crystal; method; remark; result
crystalline MoNbN2/a-HfSiO4 stack, with 7 O/nm² at the interface; r²SCAN; "a learned potential made the glass; this method failed its lab check"; effective work function 5.946 eV
Cd3Rh/a-ZrO2 stack; r²SCAN; "a learned potential made the glass; this method failed a lab check: effective work function on HfO₂"; effective work function 3.873 eV
crystalline W on amorphous Al2O3 with 7 O/nm² between them; r²SCAN; "a learned potential made the glass; this method failed its lab check"; effective work function 5.106 eV
largely disordered MgSr/a-ZrO2 stack, with 7 O/nm² at the interface; r²SCAN; "a learned potential made the glass; this method failed its lab check"; effective work function 3.452 eV
crystalline HfC on amorphous HfO2; r²SCAN; "a learned potential made the glass; this method failed its lab check"; effective work function 4.539 eV
AgPt/a-SiO2 stack; r²SCAN; a learned potential made the glass; "effective work function 4.074 eV; work function of the parted electrode 4.247 eV; unrelaxed work of separation 0.291 J/m²"
crystalline V3Nb/a-ZrO2 stack, with 7 O/nm² at the interface; r²SCAN; "a learned potential made the glass; this method failed its lab check"; effective work function 3.865 eV
crystalline Mo3Ta/a-ZrO2 stack; r²SCAN; "a learned potential made the glass; this method failed its lab check"; effective work function 4.009 eV
largely disordered PbW/a-ZrO2 stack, with 4.5 O/nm² at the interface; r²SCAN; "a learned potential made the glass; this method failed its lab check"; effective work function 4.288 eV
Mo3Lu/a-SiO2 stack; r²SCAN; a learned potential made the glass; "effective work function 3.535 eV; work function of the parted electrode 3.060 eV; unrelaxed work of separation 2.333 J/m²"
crystalline Ir on amorphous HfSiO4 with 2 O/nm² between them; r²SCAN; "a learned potential made the glass; this method failed its lab check"; effective work function 5.730 eV
crystalline V3WN4/a-HfO2 stack, with 7 O/nm² at the interface; r²SCAN; "a learned potential made the glass; this method failed its lab check"; effective work function 5.498 eV
crystalline Ta3ZrN4/a-HfO2 stack; r²SCAN; "a learned potential made the glass; this method failed its lab check"; effective work function 4.550 eV
largely disordered MoSr/a-ZrO2 stack, with 2 O/nm² at the interface; r²SCAN; "a learned potential made the glass; this method failed its lab check"; effective work function 3.408 eV
crystalline W3AlC4/a-ZrO2 stack, with 4.5 O/nm² at the interface; r²SCAN; "a learned potential made the glass; this method failed its lab check"; effective work function 3.941 eV
AgAl on amorphous ZrO2; r²SCAN; "a learned potential made the glass; this method failed a lab check: effective work function on HfO₂"; effective work function 3.697 eV
Be3Mo/a-ZrO2 stack; r²SCAN; "a learned potential made the glass; this method failed a lab check: effective work function on HfO₂"; effective work function 3.828 eV
Fe3Nb on amorphous SiO2; r²SCAN; a learned potential made the glass; "effective work function 3.885 eV; work function of the parted electrode 3.834 eV"
crystalline W3MoC4/a-Al2O3 stack, with 7 O/nm² at the interface; r²SCAN; "a learned potential made the glass; this method failed its lab check"; effective work function 4.507 eV
Zr3Si/a-ZrO2 stack; r²SCAN; "a learned potential made the glass; this method failed a lab check: effective work function on HfO₂"; effective work function 3.674 eV
Ag/a-HfSiO4 stack; r²SCAN; "a learned potential made the glass; this method failed a lab check: effective work function on HfO₂"; effective work function 4.173 eV
crystalline Ir3Hf/a-Al2O3 stack, with 2 O/nm² at the interface; r²SCAN; "a learned potential made the glass; this method failed its lab check"; effective work function 5.114 eV
Co3Tl/a-ZrO2 stack; r²SCAN; "a learned potential made the glass; this method failed a lab check: effective work function on HfO₂"; effective work function 4.167 eV
V3Cr on amorphous ZrO2; r²SCAN; "a learned potential made the glass; this method failed a lab check: effective work function on HfO₂"; effective work function 3.907 eV